Q: What does r2SCAN on HSE06 geometries give for a B interstitial in cubic boron nitride (charge 0, spin 1/2, about C2v symmetry, nucleus: B with 4 N at 1.52 to 1.57 Å, 3.55 Å from the atom with the most spin, mean of 4 alike)?
A: The ¹¹B quadrupolar coupling constant CQ is 0.27 MHz and the net spin within the atom's Voronoi cell is 0.005 electrons.